K2CuVSe4 (Fddd), holes by HSE06 + spin-orbit coupling => thermopower S with 1e+18 carriers/cm³ at 300 K 626 μV/K, thermopower S with 1e+19 carriers/cm³ at 300 K 428 μV/K, thermopower S with 1e+20 carriers/cm³ at 300 K 230 μV/K, thermopower S with 1e+21 carriers/cm³ at 300 K 71 μV/K
potassium scandium tetrafluoride (C2/m, No. 12), conduction-band electrons by r²SCAN + spin-orbit coupling => thermopower S with 1e+18 carriers/cm³ at 300 K -672 μV/K, thermopower S with 1e+19 carriers/cm³ at 300 K -473 μV/K, thermopower S with 1e+20 carriers/cm³ at 300 K -272 μV/K, thermopower S with 1e+21 carriers/cm³ at 300 K -54 μV/K
SnB<sub>2</sub>O<sub>3</sub>F<sub>2</sub> (P31m, No. 157), conduction-band electrons by HSE06 + spin-orbit coupling => thermopower S with 1e+18 carriers/cm³ at 300 K -611 μV/K, thermopower S with 1e+19 carriers/cm³ at 300 K -414 μV/K, thermopower S with 1e+20 carriers/cm³ at 300 K -223 μV/K, thermopower S with 1e+21 carriers/cm³ at 300 K -77 μV/K
AgCuHgGeS<sub>4</sub> (I-4, No. 82), conduction-band electrons by r²SCAN + spin-orbit coupling (remark: The undoped crystal's own electrons and holes change the coefficient by 10 μV/K or more up to 10¹⁸ per cm³ at 600 K and up to 10¹⁹ at 900 K, and the second set's often at heavier doping and lower temperature too. Those values hang on the gap, and on giving electrons and holes the same relaxation time. r2SCAN usually makes a gap too narrow. HSE06 gives these bands a gap of 1.03 eV) => thermopower S with 1e+18 carriers/cm³ at 300 K -191 μV/K, thermopower S with 1e+19 carriers/cm³ at 300 K -70 μV/K, thermopower S with 1e+20 carriers/cm³ at 300 K -27 μV/K
As<sub>5</sub>Te<sub>7</sub>I (Cm, No. 8), conduction-band electrons by HSE06 + spin-orbit coupling => thermopower S with 1e+18 carriers/cm³ at 300 K -465 μV/K, thermopower S with 1e+19 carriers/cm³ at 300 K -274 μV/K, thermopower S with 1e+20 carriers/cm³ at 300 K -111 μV/K, thermopower S with 1e+21 carriers/cm³ at 300 K -23 μV/K
NbSbO<sub>4</sub> (Pnna, No. 52), conduction-band electrons by HSE06 + spin-orbit coupling => thermopower S with 1e+18 carriers/cm³ at 300 K -625 μV/K, thermopower S with 1e+19 carriers/cm³ at 300 K -427 μV/K, thermopower S with 1e+20 carriers/cm³ at 300 K -234 μV/K, thermopower S with 1e+21 carriers/cm³ at 300 K -71 μV/K
K<sub>2</sub>PdS<sub>2</sub> (Immm, No. 71), conduction-band electrons by HSE06 + spin-orbit coupling => thermopower S with 1e+18 carriers/cm³ at 300 K -630 μV/K, thermopower S with 1e+19 carriers/cm³ at 300 K -432 μV/K, thermopower S with 1e+20 carriers/cm³ at 300 K -235 μV/K, thermopower S with 1e+21 carriers/cm³ at 300 K -61 μV/K
SrBiO<sub>3</sub> (R-3c, No. 167), hole carriers by r²SCAN + spin-orbit coupling (remark: The undoped crystal's own electrons and holes change the coefficient by 10 μV/K or more up to 10²¹ per cm³ at 300 K, up to 10²¹ at 600 K and up to 10²¹ at 900 K, and the second set's often at heavier doping and lower temperature too. Those values hang on the overlap, and on giving electrons and holes the same relaxation time. r2SCAN can close a real gap. HSE06 gives these bands no gap) => thermopower S with 1e+18 carriers/cm³ at 300 K 5 μV/K, thermopower S with 1e+19 carriers/cm³ at 300 K 5 μV/K, thermopower S with 1e+20 carriers/cm³ at 300 K 5 μV/K, thermopower S with 1e+21 carriers/cm³ at 300 K 3 μV/K
dirubidium chromate (Pnma, No. 62), conduction-band electrons by r²SCAN + spin-orbit coupling (remark: The electrons are so heavy that they may hop rather than move in bands, which the calculation assumes) => thermopower S with 1e+18 carriers/cm³ at 300 K -754 μV/K, thermopower S with 1e+19 carriers/cm³ at 300 K -556 μV/K, thermopower S with 1e+20 carriers/cm³ at 300 K -359 μV/K, thermopower S with 1e+21 carriers/cm³ at 300 K -167 μV/K
cubic caesium potassium antimonide, hole carriers by HSE06 + spin-orbit coupling => thermopower S with 1e+18 carriers/cm³ at 300 K 631 μV/K, thermopower S with 1e+19 carriers/cm³ at 300 K 434 μV/K, thermopower S with 1e+20 carriers/cm³ at 300 K 244 μV/K, thermopower S with 1e+21 carriers/cm³ at 300 K 86 μV/K
Ba3Cu2Sc2O5S2 (I4/mmm), holes by HSE06 + spin-orbit coupling => thermopower S with 1e+18 carriers/cm³ at 300 K 599 μV/K, thermopower S with 1e+19 carriers/cm³ at 300 K 401 μV/K, thermopower S with 1e+20 carriers/cm³ at 300 K 204 μV/K, thermopower S with 1e+21 carriers/cm³ at 300 K 41 μV/K
CaAu2O4 (I41/a), electrons by r²SCAN + spin-orbit coupling => thermopower S with 1e+18 carriers/cm³ at 300 K -629 μV/K, thermopower S with 1e+19 carriers/cm³ at 300 K -431 μV/K, thermopower S with 1e+20 carriers/cm³ at 300 K -237 μV/K, thermopower S with 1e+21 carriers/cm³ at 300 K -75 μV/K
C<sub>16</sub>H<sub>16</sub>N<sub>2</sub>O<sub>10</sub>Zn (P1, No. 1), conduction-band electrons by r²SCAN + spin-orbit coupling => thermopower S with 1e+18 carriers/cm³ at 300 K -618 μV/K, thermopower S with 1e+19 carriers/cm³ at 300 K -420 μV/K, thermopower S with 1e+20 carriers/cm³ at 300 K -228 μV/K, thermopower S with 1e+21 carriers/cm³ at 300 K -65 μV/K
SrZr<sub>2</sub>F<sub>10</sub> (C2/c, No. 15), conduction-band electrons by HSE06 + spin-orbit coupling => thermopower S with 1e+18 carriers/cm³ at 300 K -673 μV/K, thermopower S with 1e+19 carriers/cm³ at 300 K -475 μV/K, thermopower S with 1e+20 carriers/cm³ at 300 K -276 μV/K, thermopower S with 1e+21 carriers/cm³ at 300 K -87 μV/K
NASICON-type RbSn<sub>2</sub>(PO<sub>4</sub>)<sub>3</sub>, hole carriers by r²SCAN + spin-orbit coupling (remark: The holes are so heavy that they may hop rather than move in bands, which the calculation assumes) => thermopower S with 1e+18 carriers/cm³ at 300 K 787 μV/K, thermopower S with 1e+19 carriers/cm³ at 300 K 589 μV/K, thermopower S with 1e+20 carriers/cm³ at 300 K 390 μV/K, thermopower S with 1e+21 carriers/cm³ at 300 K 188 μV/K
AuAsO<sub>4</sub> (C2/c, No. 15), hole carriers by r²SCAN + spin-orbit coupling => thermopower S with 1e+18 carriers/cm³ at 300 K 713 μV/K, thermopower S with 1e+19 carriers/cm³ at 300 K 515 μV/K, thermopower S with 1e+20 carriers/cm³ at 300 K 323 μV/K, thermopower S with 1e+21 carriers/cm³ at 300 K 162 μV/K